LiFe2Ni3Sb3 (Imm2)
functional: r2SCAN meta-GGA
elastic shear modulus: 52 GPa
modulus of elasticity in tension: 135 GPa

Fe6Be6Al (R-3m)
functional: r2SCAN meta-GGA
elastic shear modulus: 109 GPa
modulus of elasticity in tension: 261 GPa

Nb4MoN3 (I4mm)
functional: r2SCAN meta-GGA
elastic shear modulus: 117.6 GPa
modulus of elasticity in tension: 310 GPa

CaTi2O4 (I4_1/a)
functional: r²SCAN+U
elastic shear modulus: 36 GPa
modulus of elasticity in tension: 99 GPa

CaCrO2 (P4/mmm)
functional: r²SCAN+U
elastic shear modulus: 84 GPa
modulus of elasticity in tension: 207 GPa

Y2Zr4O11 (C2/m)
functional: r2SCAN meta-GGA
elastic shear modulus: 100 GPa
modulus of elasticity in tension: 258 GPa
measured: (ZrO2)0.8(Y2O3)0.2 (alloy, cubic, Fm-3m): Young's modulus 185 GPa (single crystal, 293 K, static modulus, after annealing)

CaGa2As2 (R-3m)
functional: r²SCAN+rVV10
elastic shear modulus: 45 GPa
modulus of elasticity in tension: 109 GPa

Li2FeMoO4 (I-4m2)
functional: r²SCAN+U
elastic shear modulus: 91 GPa
modulus of elasticity in tension: 222 GPa